First-principles data

intermetallic Ca3Au2Bi3 [Cmcm] was studied in r2SCAN+rVV10, where its imaginary part of the dielectric constant due to interband transitions at 3 eV equals 14 and its imaginary part of the dielectric constant due to interband transitions at 5 eV equals 6.0.
Within DFT-r2SCAN, RbCO2N5 [Cc] is found to have a C46 of 3.8 GPa.
CePuPBr2 [P3m1] was studied in r2SCAN+rVV10, where its closest Pu–P contact distance equals 2.85 angstrom, its closest Ce–P contact distance equals 2.89 angstrom, its closest Pu–Br contact distance equals 3.00 angstrom and its closest Ce–Br contact distance equals 3.02 angstrom.
Within r2SCAN+rVV10, ZnIn2SeS3 [P2/m] is found to have a mean Bader basin volume V_Bader of Zn of 14.0 Å3, a mean Bader basin volume V_Bader of In of 17.2 Å3, a mean Bader basin volume V_Bader of Se of 33.3 Å3 and a mean Bader basin volume V_Bader of S of 28.2 Å3.
AgIn2SbO6 [R3] was studied in DFT-r2SCAN, where its conduction-band effective mass equals 0.21 m0.
Within r2SCAN+rVV10 shifted to the HSE06 gap, intermetallic Rb3KLi2Bi2 [P3m1] is found to have a RI at 589 nm (polarization ⊥ c) of 3.04 and a refractive index along the c axis at 589 nm of 3.40.
Within DFT-r2SCAN, intermetallic HfIr2 [I41/amd] is found to have a real relative permittivity (n² − k²) at 633 nm of 13 and an ε_2 at 633 nm of 26.
KIrBeH6 (potassium iridium beryllium hydride) [P312] was studied in DFT-r2SCAN, where its conduction-band effective mass equals 0.86 m0.
intermetallic HfZrFeRu [F-43m] was studied in DFT-r2SCAN, where its density of states at the Fermi level with spin-orbit coupling equals 0.36 per eV per atom and its cohesive energy with SOC equals 6.00 eV per atom.
Within DFT-r2SCAN, Ba2HfTaS6 (barium hafnium tantalum sulfide) [R-3m] is found to have a resistivity–mean free path product along the worst axis of 913 ×10⁻¹⁶ Ω m².
Within r2SCAN+rVV10 shifted to the HSE06 gap, C26H34N4 [P-1] is found to have a n_∞ of 1.86, an ion-clamped dielectric constant of 3.47, a n at 589 nm of 2.00, a long-wavelength Δn of 0.429, a birefringence at 589 nm of 0.566 and a direct-transition absorption onset at α = 1 × 10⁴ cm⁻¹ of 2.32 eV.
intermetallic YPdCuSn2 [I-4m2] was studied in DFT-r2SCAN, where its unscreened plasma frequency equals 5.46 eV, its Fermi velocity v_F (rms) equals 8.40 ×10⁵ m/s, its ρ_0 × λ equals 14.4 ×10⁻¹⁶ Ω m², its lowest free-carrier plasma energy equals 4.80 eV, its maximum plasma energy ħω_p equals 6.57 eV and its ρλ product along the best axis equals 9.91 ×10⁻¹⁶ Ω m².
CuMnGaTe4 [P4122] was studied in r2SCAN+rVV10, where its Cu 3d PDOS per atom integrated over occupied states equals 9.8, its centroid of the occupied Cu 3d PDOS (E_F = 0) equals -2.70 eV, its Mn 3d PDOS per atom integrated over occupied states equals 5.5, its centroid of the occupied Mn 3d PDOS (E_F = 0) equals -3.47 eV, its Ga 4s PDOS per atom integrated over occupied states equals 1.2 and its centroid of the occupied Ga 4s PDOS (E_F = 0) equals -6.90 eV.
FeCoP2 (iron cobalt phosphide) [Pmn21] was studied in DFT-r2SCAN, where its imaginary part of the dielectric constant due to interband transitions at 3 eV equals 12 and its imaginary part of the dielectric constant due to interband transitions at 5 eV equals 14.
KYbP2O7 [P21/c] was studied in DFT-r2SCAN, where its conduction-band effective mass equals 39.00 m0.
KPaN2 (potassium protactinium nitride) [R-3m] was studied in DFT-r2SCAN, where its principal EFG component V_zz at the K site equals -4.26 ×10²¹ V/m², its electric field gradient asymmetry η at the potassium nucleus equals 0.00, its K NQCC (absolute value) equals 6.21 MHz, its K NQR frequency ν_NQR (highest line) equals 3.10 MHz, its principal EFG component V_zz at the Pa site equals 84.1 ×10²¹ V/m² and its electric field gradient asymmetry η at the protactinium nucleus equals 0.00.